[r²SCAN] GdAu4Zn2 in I4/mmm: largest atom-resolved magnetic moment = 7.07 Bohr magnetons, μ_0M_s = 0.66 T, magnitude of the spin polarization at the Fermi level = 2 %, min(E_non-FM) − EFM = 2 meV per magnetic atom
[r²SCAN] SrAlSn in P6_3/mmc, hexagonal: calculated density = 4.48 g/cc, signed distance to the hull of all other phases (positive above) = 1 meV atom⁻¹, energy of cohesion = 3.41 eV atom⁻¹, D(EF) = 0.16 per eV per atom
[r²SCAN] CaYFe2Ni2Ge2Si2 in P-4m2, tetragonal: magnetization M = 0.0 μB per atom
[r²SCAN] TiFeCoGa in F-43m, cubic: calculated density = 8.09 g/cc, signed distance to the hull of all other phases (positive above) = 33 meV atom⁻¹, energy of cohesion = 4.58 eV atom⁻¹
[PBEsol+DMFT at 600 K, paramagnetic] MnTiI4 in P-3m1, trigonal, double counting: following, kelvin: 600: paramagnetic bandgap Eg calculated with DMFT = 1.0 eV, largest long-lived local moment along one axis in paramagnetic DMFT = 4.9 Bohr magnetons, largest single-axis instantaneous local moment from dynamical mean-field theory = 4.88 Bohr magnetons
[r²SCAN] CsNi(CN)2Cl in I4/mmm, tetragonal: largest atom-resolved magnetic moment = 1.62 Bohr magnetons, μ_0M_s = 0.00 T, min(E_non-FM) − EFM = -2 meV per magnetic atom
[HSE] Zr2SbSe5I in C2/m, monoclinic: calculated electronic band gap = 1.1 eV
[r²SCAN] Rb2OsO4 in P63/mcm: cell volume per atom = 18 Å³/atom
[GGA-PBE] TaPtSi in P4/nmm, tetragonal: E_form = -0.5 eV atom⁻¹
[r²SCAN+rVV10] LiMnP in P4/nmm, tetragonal: calculated smallest direct gap = 1.12 eV
[r²SCAN+U] Li2Cr5O7 in P-1: magnetization M = 0.0 μB per atom
[r²SCAN] K4CuO4 in P-1, triclinic: largest atom-resolved magnetic moment = 0.43 Bohr magnetons, μ_0M_s = 0.07 T, min(E_non-FM) − EFM = 0.0 meV per magnetic atom
[r²SCAN] Gd11CuSiS15 in P1, triclinic: cell volume per atom = 22 Å³/atom
[HSE] Ag3InCl6 in P-31c, trigonal: calculated smallest direct gap = 3.11 eV
[r²SCAN+rVV10] Ac2Te2ClF in P4/nmm, tetragonal: calculated density = 7.52 g/cc, signed distance to the hull of all other phases (positive above) = 32 meV atom⁻¹, energy of cohesion = 5.26 eV atom⁻¹
[HSE] RbK2VO4 in Cc, monoclinic: calculated electronic band gap = 5.6 eV
[r²SCAN] dicalcium cuprate in Cmcm, orthorhombic: magnetization M = 0.0 μB per atom
[GGA-PBE] CaCo2Zn3 in P6/mmm, hexagonal: E_form = -0.1 eV atom⁻¹
[r²SCAN] ordered Mg0.875Zn0.125 in Im-3m, cubic: E_form = 0.0 eV atom⁻¹
[GGA-PBE] CsFeZnP2 in P2_1/c, monoclinic: calculated smallest direct gap = 0.10 eV
[r²SCAN+U+rVV10] Mn2O(SeO3)2 in Cm, monoclinic: largest atom-resolved magnetic moment = 3.05 Bohr magnetons, μ_0M_s = 0.00 T, min(E_non-FM) − EFM = -60.5 meV per magnetic atom
[HSE] RbHgCl3 in P4/mmm, tetragonal: calculated smallest direct gap = 3.89 eV
[r²SCAN+rVV10] Ba2RhTaSe6 in P-3m1, trigonal: cell volume per atom = 26 Å³/atom
[r²SCAN+U] ZrMoI2Cl5 in P2/c, monoclinic: E_form = -1.5 eV atom⁻¹